Calculated properties

We ran DFT (r2SCAN) on Sc<sub>5</sub>Ga<sub>2</sub>Sb (space group I4/mcm, tetragonal) and found that its number of electrons in occupied 3d states per Sc atom is 1.8, its normalized first moment of the occupied Sc 3d projected density of states about E<sub>F</sub> is -1.46 eV, its number of electrons in occupied 4s states per Ga atom is 1.2, its normalized first moment of the occupied Ga 4s projected density of states about E<sub>F</sub> is -6.50 eV, its number of electrons in occupied 4p states per Ga atom is 2.8 and its normalized first moment of the occupied Ga 4p projected density of states about E<sub>F</sub> is -1.99 eV.
When Ta<sub>3</sub>Mn<sub>3</sub>C (space group I4<sub>1</sub>md, tetragonal) is calculated with DFT (r2SCAN), the number of electrons in occupied 5d states per Ta atom is 4.0, the normalized first moment of the occupied Ta 5d projected density of states about E<sub>F</sub> is -2.60 eV, the number of electrons in occupied 3d states per Mn atom is 5.7, the normalized first moment of the occupied Mn 3d projected density of states about E<sub>F</sub> is -2.71 eV, the number of electrons in occupied 2p states per C atom is 3.3 and the normalized first moment of the occupied C 2p projected density of states about E<sub>F</sub> is -4.54 eV.
When PdTcF6 (space group R-3) is calculated with DFT (r2SCAN), the number of electrons in occupied 4d states per Pd atom is 8.3, the occupied Pd 4d band center relative to the valence band maximum is -1.87 eV, the number of electrons in occupied 4d states per Tc atom is 4.5, the occupied Tc 4d band center relative to the valence band maximum is -3.40 eV, the number of electrons in occupied 2p states per F atom is 5.6 and the occupied F 2p band center relative to the valence band maximum is -4.46 eV.
When C8H12O2S (space group P21) is calculated with r²SCAN+rVV10, the number of electrons in occupied 3p states per S atom is 1.6 and the occupied S 3p band center relative to the valence band maximum is -6.17 eV.
When VRhGe (space group Pnma, orthorhombic) is calculated with DFT (r2SCAN), the number of electrons in occupied 3d states per V atom is 3.8, the normalized first moment of the occupied V 3d projected density of states about E<sub>F</sub> is -1.52 eV, the number of electrons in occupied 4d states per Rh atom is 8.4, the normalized first moment of the occupied Rh 4d projected density of states about E<sub>F</sub> is -3.01 eV, the number of electrons in occupied 4s states per Ge atom is 1.4 and the normalized first moment of the occupied Ge 4s projected density of states about E<sub>F</sub> is -9.56 eV.
When α-Sr<sub>3</sub>(PO<sub>4</sub>)<sub>2</sub> is calculated with DFT (r2SCAN), the number of electrons in occupied 3p states per P atom is 1.0, the occupied P 3p band center relative to the valence band maximum is -4.67 eV, the number of electrons in occupied 2p states per O atom is 5.1 and the occupied O 2p band center relative to the valence band maximum is -2.33 eV.
We ran r²SCAN+U on Na<sub>2</sub>NpPuCl<sub>8</sub> (space group P2/m, monoclinic) and found that its number of electrons in occupied 3p states per Cl atom is 5.5 and its occupied Cl 3p band center relative to the valence band maximum is -3.11 eV.
We ran r²SCAN+rVV10 on C8H8N2S (space group P-1) and found that its number of electrons in occupied 2p states per C atom is 2.8, its occupied C 2p band center relative to the valence band maximum is -4.96 eV, its number of electrons in occupied 1s states per H atom is 0.7, its occupied H 1s band center relative to the valence band maximum is -5.38 eV, its number of electrons in occupied 2p states per N atom is 3.5 and its occupied N 2p band center relative to the valence band maximum is -3.83 eV.
We ran DFT (r2SCAN) on HfTaCN (space group R3m, rhombohedral) and found that its number of electrons in occupied 5d states per Hf atom is 2.4, its normalized first moment of the occupied Hf 5d projected density of states about E<sub>F</sub> is -4.56 eV, its number of electrons in occupied 5d states per Ta atom is 3.3, its normalized first moment of the occupied Ta 5d projected density of states about E<sub>F</sub> is -4.42 eV, its number of electrons in occupied 2p states per C atom is 3.3 and its normalized first moment of the occupied C 2p projected density of states about E<sub>F</sub> is -4.75 eV.
When Ni2InS3 (space group P-3m1) is calculated with DFT (r2SCAN), the number of electrons in occupied 3d states per Ni atom is 8.6, the normalized first moment of the occupied Ni 3d projected density of states about E<sub>F</sub> is -2.76 eV, the number of electrons in occupied 5s states per In atom is 1.4, the normalized first moment of the occupied In 5s projected density of states about E<sub>F</sub> is -5.10 eV, the number of electrons in occupied 5p states per In atom is 1.5 and the number of electrons in occupied 3p states per S atom is 4.6.
When Dy<sub>2</sub>GeO<sub>5</sub> (space group C2/c, monoclinic) is calculated with DFT (r2SCAN), the number of electrons in occupied 5d states per Dy atom is 1.2, the occupied Dy 5d band center relative to the valence band maximum is -2.23 eV, the number of electrons in occupied 4s states per Ge atom is 0.5, the occupied Ge 4s band center relative to the valence band maximum is -6.45 eV, the number of electrons in occupied 4p states per Ge atom is 1.0 and the occupied Ge 4p band center relative to the valence band maximum is -3.67 eV.
We ran r²SCAN+rVV10 on LiInGaI<sub>3</sub> (space group P2<sub>1</sub>/m, monoclinic) and found that its number of electrons in occupied 5s states per In atom is 1.9, its occupied In 5s band center relative to the valence band maximum is -3.19 eV, its number of electrons in occupied 5p states per In atom is 1.0, its number of electrons in occupied 4s states per Ga atom is 1.9, its occupied Ga 4s band center relative to the valence band maximum is -3.77 eV and its number of electrons in occupied 4p states per Ga atom is 1.1.
We ran DFT (r2SCAN) on KLiRu<sub>2</sub>O<sub>8</sub> (space group C2/m, monoclinic) and found that its number of electrons in occupied 3p states per K atom is 6.0, its normalized first moment of the occupied K 3p projected density of states about E<sub>F</sub> is -12.99 eV, its number of electrons in occupied 4d states per Ru atom is 5.2, its normalized first moment of the occupied Ru 4d projected density of states about E<sub>F</sub> is -6.97 eV, its number of electrons in occupied 2p states per O atom is 4.7 and its normalized first moment of the occupied O 2p projected density of states about E<sub>F</sub> is -4.26 eV.
We ran DFT (r2SCAN) on Mn4ZnSiC2 (space group P-6m2) and found that its number of electrons in occupied 2p states per C atom is 3.4 and its normalized first moment of the occupied C 2p projected density of states about E<sub>F</sub> is -5.39 eV.
When SrCd<sub>3</sub>Ti<sub>4</sub>O<sub>12</sub> (space group Im-3, cubic) is calculated with DFT (r2SCAN), the number of electrons in occupied 4d states per Cd atom is 9.9, the occupied Cd 4d band center relative to the valence band maximum is -6.57 eV, the number of electrons in occupied 3d states per Ti atom is 2.0, the occupied Ti 3d band center relative to the valence band maximum is -3.23 eV, the number of electrons in occupied 2p states per O atom is 5.0 and the occupied O 2p band center relative to the valence band maximum is -2.26 eV.
When ScMgHf (space group P4/nmm, tetragonal) is calculated with DFT (r2SCAN), the number of electrons in occupied 3d states per Sc atom is 2.0, the normalized first moment of the occupied Sc 3d projected density of states about E<sub>F</sub> is -0.97 eV, the number of electrons in occupied 5d states per Hf atom is 3.1 and the normalized first moment of the occupied Hf 5d projected density of states about E<sub>F</sub> is -1.34 eV.
When Ca<sub>2</sub>Rh<sub>2</sub>Ge (space group Fdd2, orthorhombic) is calculated with DFT (r2SCAN), the number of electrons in occupied 4d states per Rh atom is 8.7, the normalized first moment of the occupied Rh 4d projected density of states about E<sub>F</sub> is -2.07 eV, the number of electrons in occupied 4s states per Ge atom is 1.5, the normalized first moment of the occupied Ge 4s projected density of states about E<sub>F</sub> is -9.08 eV, the number of electrons in occupied 4p states per Ge atom is 3.1 and the normalized first moment of the occupied Ge 4p projected density of states about E<sub>F</sub> is -3.18 eV.
We ran r²SCAN+rVV10 on CsNaSiS<sub>3</sub> (space group P-1, triclinic) and found that its number of electrons in occupied 5p states per Cs atom is 6.0, its occupied Cs 5p band center relative to the valence band maximum is -7.49 eV, its number of electrons in occupied 3p states per Si atom is 2.2, its number of electrons in occupied 3p states per S atom is 4.9 and its occupied S 3p band center relative to the valence band maximum is -1.80 eV.
We ran DFT (r2SCAN) on Tb<sub>4</sub>FeGa<sub>12</sub> (space group Im-3m, cubic) and found that its number of electrons in occupied 5d states per Tb atom is 2.5, its normalized first moment of the occupied Tb 5d projected density of states about E<sub>F</sub> is -2.79 eV, its number of electrons in occupied 3d states per Fe atom is 6.7, its normalized first moment of the occupied Fe 3d projected density of states about E<sub>F</sub> is -2.72 eV, its number of electrons in occupied 4s states per Ga atom is 1.1 and its normalized first moment of the occupied Ga 4s projected density of states about E<sub>F</sub> is -6.37 eV.
When TiMoAuAl (space group Pmmm, orthorhombic) is calculated with DFT (r2SCAN), the number of electrons in occupied 3p states per Al atom is 2.4 and the normalized first moment of the occupied Al 3p projected density of states about E<sub>F</sub> is -3.39 eV.
When CuVF6 (space group I4/mmm) is calculated with DFT (r2SCAN), the number of electrons in occupied 3d states per Cu atom is 9.0, the occupied Cu 3d band center relative to the valence band maximum is -2.76 eV, the number of electrons in occupied 3d states per V atom is 2.7, the occupied V 3d band center relative to the valence band maximum is -4.35 eV, the number of electrons in occupied 2p states per F atom is 5.6 and the occupied F 2p band center relative to the valence band maximum is -4.74 eV.
We ran DFT (r2SCAN) on Y<sub>2</sub>Cu<sub>3</sub>AgGe<sub>4</sub> (space group P-4m2, tetragonal) and found that its number of electrons in occupied 4d states per Y atom is 2.1, its normalized first moment of the occupied Y 4d projected density of states about E<sub>F</sub> is -2.71 eV, its number of electrons in occupied 3d states per Cu atom is 9.7, its normalized first moment of the occupied Cu 3d projected density of states about E<sub>F</sub> is -3.65 eV, its number of electrons in occupied 4d states per Ag atom is 9.7 and its normalized first moment of the occupied Ag 4d projected density of states about E<sub>F</sub> is -5.64 eV.
When V<sub>3</sub>Ru (space group Fm-3m, cubic) is calculated with DFT (r2SCAN), the number of electrons in occupied 3d states per V atom is 3.9, the normalized first moment of the occupied V 3d projected density of states about E<sub>F</sub> is -1.74 eV, the number of electrons in occupied 4d states per Ru atom is 7.3 and the normalized first moment of the occupied Ru 4d projected density of states about E<sub>F</sub> is -3.36 eV.
We ran r²SCAN+rVV10 on La3ScSe6 (space group Pnnm) and found that its number of electrons in occupied 5d states per La atom is 1.8, its number of electrons in occupied 4f states per La atom is 0.2, its occupied La 4f band center relative to the valence band maximum is -1.71 eV, its number of electrons in occupied 3d states per Sc atom is 1.6, its number of electrons in occupied 4p states per Se atom is 4.7 and its occupied Se 4p band center relative to the valence band maximum is -2.34 eV.
We ran DFT (r2SCAN) on Ti<sub>4</sub>Nb<sub>2</sub>In (space group C2/m, monoclinic) and found that its number of electrons in occupied 5p states per In atom is 2.7 and its normalized first moment of the occupied In 5p projected density of states about E<sub>F</sub> is -2.81 eV.
When Zr3Ti4 (space group P63/m) is calculated with DFT (r2SCAN), the number of electrons in occupied 4d states per Zr atom is 3.2, the normalized first moment of the occupied Zr 4d projected density of states about E<sub>F</sub> is -1.52 eV, the number of electrons in occupied 3d states per Ti atom is 2.9 and the normalized first moment of the occupied Ti 3d projected density of states about E<sub>F</sub> is -1.24 eV.
We ran DFT (r2SCAN) on SnNbF<sub>6</sub> (space group C2/m, monoclinic) and found that its number of electrons in occupied 2p states per F atom is 5.6 and its occupied F 2p band center relative to the valence band maximum is -6.74 eV.
We ran DFT (r2SCAN) on LaCu<sub>4</sub>Sb<sub>3</sub> (space group P4/mmm, tetragonal) and found that its number of electrons in occupied 5s states per Sb atom is 1.6, its normalized first moment of the occupied Sb 5s projected density of states about E<sub>F</sub> is -10.43 eV, its number of electrons in occupied 5p states per Sb atom is 3.9 and its normalized first moment of the occupied Sb 5p projected density of states about E<sub>F</sub> is -4.00 eV.
When LaIrP (space group P213) is calculated with DFT (r2SCAN), the number of electrons in occupied 3p states per P atom is 3.5 and the normalized first moment of the occupied P 3p projected density of states about E<sub>F</sub> is -4.56 eV.
We ran r²SCAN+U on Ca<sub>3</sub>Ni<sub>2</sub>O<sub>7</sub> (space group Cmc2<sub>1</sub>, orthorhombic) and found that its number of electrons in occupied 3d states per Ni atom is 8.0, its normalized first moment of the occupied Ni 3d projected density of states about E<sub>F</sub> is -3.69 eV, its number of electrons in occupied 2p states per O atom is 5.1 and its normalized first moment of the occupied O 2p projected density of states about E<sub>F</sub> is -2.11 eV.
We ran DFT (r2SCAN) on MgPtAl<sub>5</sub> (space group P4/mmm, tetragonal) and found that its number of electrons in occupied 5d states per Pt atom is 9.0, its normalized first moment of the occupied Pt 5d projected density of states about E<sub>F</sub> is -5.10 eV, its number of electrons in occupied 3p states per Al atom is 2.3 and its normalized first moment of the occupied Al 3p projected density of states about E<sub>F</sub> is -4.06 eV.
When Pd<sub>4</sub>AgAl (space group P4/mmm, tetragonal) is calculated with DFT (r2SCAN), the number of electrons in occupied 4d states per Pd atom is 9.4, the normalized first moment of the occupied Pd 4d projected density of states about E<sub>F</sub> is -2.73 eV, the number of electrons in occupied 4d states per Ag atom is 9.8, the normalized first moment of the occupied Ag 4d projected density of states about E<sub>F</sub> is -4.28 eV, the number of electrons in occupied 3p states per Al atom is 2.1 and the normalized first moment of the occupied Al 3p projected density of states about E<sub>F</sub> is -4.52 eV.